First-principles data

We ran PBEsol on the (010) face of monoclinic PdPtSi₂ in P2₁/m (7.2-Å-thick slab) and found that its work function is 4.8 eV.

When the (0001) surface of HfZr4Se10 in R-3m (15.0 Å film) is calculated with r2SCAN+SOC, the work function is 4.9 eV.